DFT results

## isolated Zn adatom on the bare MgO(100) surface
r2SCAN+rVV10 results
remark: this method missed its lab check on metal adatoms
adsorption energy from the free atom (negative if bound): -0.297 eV

## isolated Nb adatom on the bare NiAl(110) surface
RPBE results
remark: the same calculation in r2SCAN+rVV10 missed its lab check on metal adatoms
adsorption energy from the free atom (negative if bound): -3.922 eV

## isolated Ge adatom on the bare GaAs(110) surface
PBEsol results
remark: not checked against measurements
adsorption energy from the free atom (negative if bound): -3.000 eV

## single Ga adatom on Cl-terminated Si(111) (one Cl per surface Si atom)
PBEsol results
remark: the same calculation in r2SCAN+rVV10 missed its lab check on metal adatoms
adsorption energy from the free atom (negative if bound): -1.852 eV

## a single W adatom on monolayer WS2 under 1.5% of biaxial tension
HSE06+D3(BJ)//r2SCAN+rVV10 results
remark: the same calculation in r2SCAN+rVV10 missed its lab check on metal adatoms; the adatom is metastable, as it's lower once it enters or rearranges the surface
adsorption energy from the free atom (negative if bound): -1.630 eV

## W adatom on pseudomorphic 2 ML Ag/Mo(110)
PBEsol results
remark: the same calculation in r2SCAN+rVV10 missed its lab check on metal adatoms; the adatom is metastable, as it's lower once it enters or rearranges the surface; the added element's arrangement is assumed
adsorption energy from the free atom (negative if bound): -3.164 eV

## a single Mn adatom on Cu(111) under 3% of biaxial tension
r2SCAN+rVV10 results
remark: this method missed its lab check on metal adatoms
adsorption energy from the free atom (negative if bound): -2.696 eV

## one adsorbed Ti atom on an V(110) substrate
r2SCAN+rVV10 results
remark: this method missed its lab check on metal adatoms; the slab's magnetism may be an artefact
adsorption energy from the free atom (negative if bound): -4.465 eV

## a single Ti adatom on Ti(0001) under 1.5% of biaxial tension
RPBE results
remark: the same calculation in r2SCAN+rVV10 missed its lab check on metal adatoms
adsorption energy from the free atom (negative if bound): -4.020 eV

## S monomer on Zn(0001)
r2SCAN+rVV10 results
remark: not checked against measurements
adsorption energy from the free atom (negative if bound): -4.005 eV

## single Ni adatom on monolayer h-BN
PBEsol results
remark: the same calculation in r2SCAN+rVV10 missed its lab check on metal adatoms
adsorption energy from the free atom (negative if bound): -1.527 eV

## lone Ti adatom on biaxially stretched single-layer MoS$_2$ (3% tensile strain)
HSE06+D3(BJ)//r2SCAN+rVV10 results
remark: the same calculation in r2SCAN+rVV10 missed its lab check on metal adatoms; functionals disagree on its spin
adsorption energy from the free atom (negative if bound): -2.873 eV

## Y monomer on Ir(111)
PBEsol results
remark: the same calculation in r2SCAN+rVV10 missed its lab check on metal adatoms
adsorption energy from the free atom (negative if bound): -7.015 eV

## Y monomer on Pd(100)
RPBE results
remark: the same calculation in r2SCAN+rVV10 missed its lab check on metal adatoms; the program warned about an electronic state; the slab's magnetism may be an artefact
adsorption energy from the free atom (negative if bound): -6.291 eV

## a single Y adatom on bare NiSi(010), in the setting Pnma, whose b is the shortest axis
rev-vdW-DF2 results
remark: the same calculation in r2SCAN+rVV10 missed its lab check on metal adatoms; the adatom is metastable, as it's lower once it enters or rearranges the surface; the thin slab distorts; the surface is metastable, as it has a lower form
adsorption energy from the free atom (negative if bound): -5.864 eV

## single platinum adatom on gold (111) subjected to 3% in-plane biaxial compression
r2SCAN+rVV10 results
remark: this method missed its lab check on metal adatoms
adsorption energy from the free atom (negative if bound): -4.012 eV

## Cl monomer on Al(110)
PBEsol results
remark: not checked against measurements
adsorption energy from the free atom (negative if bound): -4.035 eV

## isolated In adatom on clean, distorted cubic TaN(100)
rev-vdW-DF2 results
remark: the same calculation in r2SCAN+rVV10 missed its lab check on metal adatoms; a soft, vacancy-free slab, unlike the real crystal
adsorption energy from the free atom (negative if bound): -2.285 eV

## single Ti atom adsorbed on monolayer 1T-ZrS$_2$
r2SCAN+rVV10 results
remark: this method missed its lab check on metal adatoms; may depend on the cell and k-mesh
adsorption energy from the free atom (negative if bound): -4.648 eV

## isolated Ti adatom on Ta(110) under 3% biaxial tensile strain
RPBE results
remark: the same calculation in r2SCAN+rVV10 missed its lab check on metal adatoms; functionals disagree on its spin
adsorption energy from the free atom (negative if bound): -4.433 eV

## a single Cr adatom on W(100)
r2SCAN+rVV10 results
remark: this method missed its lab check on metal adatoms; the program warned about an electronic state; functionals disagree on its spin; the slab's magnetism may be an artefact
adsorption energy from the free atom (negative if bound): -3.432 eV

## a single Sn adatom on bare TiN(111), ending in Ti
RPBE results
remark: the same calculation in r2SCAN+rVV10 missed its lab check on metal adatoms; the program warned about an electronic state; the slab's magnetism may be an artefact
adsorption energy from the free atom (negative if bound): -3.836 eV

## one Ni adatom on a diamond(111) surface whose top C atoms each carry one H
rev-vdW-DF2 results
remark: the same calculation in r2SCAN+rVV10 missed its lab check on metal adatoms; it has partly or wholly broken a bond of the surface; the program warned about an electronic state
adsorption energy from the free atom (negative if bound): -1.171 eV

## isolated Cl adatom on the bare GaN(10-10) surface
r2SCAN+rVV10 results
remark: not checked against measurements
adsorption energy from the free atom (negative if bound): -2.937 eV